Computed values

the (11-20) YAl2Si2 surface (No. 164) (10.4 Å film) was studied in r2SCAN+SOC, where its electronic density of states at the Fermi level N(E_F) equals 0.282 states/eV per atom.
The (11-20) surface of MgCdTe2 (P3m1) (9.3 Å film) was studied in PBE, where its calculated lowest direct band-gap energy E_dir equals 1.992 eV.
Within r2SCAN, In6Se5S (No. 8) (remark: doubtful: it includes the strain energy of another functional's geometry) is found to have a ΔE_f of -0.6 eV/atom.
A neutral missing Br atom in a sheet of HfNBr (24-atom cell, from the pure elements) was studied in PW91 (remark: doubtful: it includes the strain energy of another functional's geometry), where its defect formation energy equals 4.0 eV.
Within PBE, PtAl7 (No. 69) is found to have a density of states within about 0.4 eV of the Fermi energy of 0.326 states/eV per atom.
Within WC, the (010) surface of SnGeS2 (Cm) (3.9 Å film) is found to have a CBM depth below vacuum of 3.7 eV.
Within PET-OMat-S (machine-learned potential), In2GaAl2As5 (No. 160) is found to have a ΔE_f of -0.3 eV/atom.
A nanosheet of rhombohedral ZnIn2S4 (1 layer) was studied in r2SCAN+D4, where its energy of cleavage equals 0.5 J/m^2.
the (110) zincblende CdS surface (No. 216) (16.8 Å film) was studied in PBE, where its surface energy equals 0.3 J/m^2.
A nanosheet of TiSnF8 (No. 65) (1 layer) was studied in PBE+D3(BJ), where its energy of cleavage equals 0.3 J/m^2.
Ba2TaSnO6 (No. 123) was studied in PBEsol, where its density of states within about 0.4 eV of the Fermi energy equals 0.156 states/eV per atom.
Within PBEsol, the (100) LaAgCoGe2 surface (No. 119) (6.3 Å film) is found to have a calculated bandgap of 0.0 eV.
Within revPBE+D3, the (11-20) InGa2Sb3 surface (No. 156) (4.4 Å film) is found to have a calculated bandgap of 1.2 eV.
A neutral C vacancy in Ge2Si5C (Pmm2) (32-atom cell, from the pure elements) was studied in PBEsol, where its defect formation energy equals 0.6 eV.
Nb at the Ta position in TaWSi4 (No. 65) (1 in 6) was studied in PBEsol, where its substitutional energy equals -0.2 eV.
A (010) surface slab of MgZn2O3 (about 15 Å thick ({110} on the underlying cubic axes)) was studied in PBEsol, where its CBM depth below vacuum equals 4.7 eV.